Calculations on monoclinic Ag1 Au1 O4 Sr2 [C2/m, no. 12] (+0.5% biaxial strain in the (100) plane) with r²SCAN yield an energy relative to the unstrained cell of 0.315 meV/atom and a mean in-plane stress, positive in tension of 0.656 GPa.

With MACE-MPA-0+D3(BJ) (machine-learned potential), we obtain for 2H-cuprous aluminate [P6_3/mmc, no. 194] (-1.2% biaxial strain in the (11-20) plane) an energy relative to the unstrained cell of 4.283 meV/atom and a mean in-plane stress, positive in tension of -5.820 GPa.

With GGA-PBEsol, we obtain for cubic Al1 Ir1 Mg1 Ti1 [F-43m, no. 216] (+2.4% biaxial strain in the (001) plane, other dimensions held) an energy relative to the unstrained cell of 16.75 meV/atom and a mean in-plane stress, positive in tension of 7.265 GPa.

Calculations on tetragonal Ga1 In1 Te2 [I4/mcm, no. 140] (-0.5% uniaxial strain along [100]) with r²SCAN yield an energy relative to the unstrained cell of 0.112 meV/atom and a uniaxial stress, positive in tension of -0.146 GPa.

Calculations on rhombohedral As3 In4 N1 [R3m, no. 160] (-0.8% biaxial strain in the (0001) plane) with PET-OMat-S (machine-learned potential) yield an energy relative to the unstrained cell of 1.187 meV/atom and a mean in-plane stress, positive in tension of -0.887 GPa.

With PET-MAD-S 1.6 (machine-learned potential), we obtain for GeSi7 [I-42m] (+3% biaxial strain in the (001) plane, other dimensions held) an energy relative to the unstrained cell of 21.12 meV/atom and a mean in-plane stress, positive in tension of 5.197 GPa.

With PET-OMAD-S (machine-learned potential), we obtain for ScBi2SbS6 [P1] (-1.2% uniaxial strain along [001]) an energy relative to the unstrained cell of 0.523 meV/atom and a uniaxial stress, positive in tension of -0.531 GPa.

Calculations on tetragonal Ac1 N4 V1 Zn2 [I-42m, no. 121] (+2% uniaxial strain along [001], other dimensions held) with GGA-PBEsol yield an energy relative to the unstrained cell of 2.262 meV/atom and a uniaxial stress, positive in tension of 2.711 GPa.

With r²SCAN, we obtain for Cs2GeP2 [Ibam] (-2.4% biaxial strain in the (100) plane) an energy relative to the unstrained cell of 7.175 meV/atom and a mean in-plane stress, positive in tension of -1.409 GPa.

Calculations on antiferrodistortive STO (+2.4% shear strain between [110] and [001]) with PET-MAD-S 1.6 (machine-learned potential) yield an energy relative to the unstrained cell of 1.964 meV/atom and a shear stress of 2.473 GPa.

Calculations on trigonal hafnium tungstate [P-3m1, no. 164] (+1.6% biaxial strain in the (0001) plane, other dimensions held) with rVV10 (remark: doubtful: it relaxed to a cell whose proportions differ from the given one's by over 8%) yield an energy relative to the unstrained cell of 4.913 meV/atom and a mean in-plane stress, positive in tension of 2.977 GPa.

Calculations on In4GaAsSb4 [Imm2] (+2.4% biaxial strain in the (001) plane) with GGA-PBEsol yield an energy relative to the unstrained cell of 6.897 meV/atom and a mean in-plane stress, positive in tension of 1.407 GPa.

With PET-OMAD-S (machine-learned potential), we obtain for orthorhombic Si3 Sn1 [Cmcm, no. 63] (-2% biaxial strain in the (001) plane) an energy relative to the unstrained cell of 7.574 meV/atom and a mean in-plane stress, positive in tension of -2.629 GPa.

With PET-OMAD-S (machine-learned potential), we obtain for TaAsO5 [P4/nmm] (-3.6% uniaxial strain along [110], other dimensions held) an energy relative to the unstrained cell of 11.85 meV/atom and a uniaxial stress, positive in tension of -8.270 GPa.

Calculations on pyrite-type SiN2 (-2% uniaxial strain along [111]) with r²SCAN+D3(BJ) yield an energy relative to the unstrained cell of 8.283 meV/atom and a uniaxial stress, positive in tension of -18.50 GPa.

With PET-MAD-S 1.6 (machine-learned potential), we obtain for tetragonal Ru2 V1 Zn1 [P4/mmm, no. 123] (-0.5% uniaxial strain along [110]) an energy relative to the unstrained cell of 0.309 meV/atom and a uniaxial stress, positive in tension of -1.363 GPa.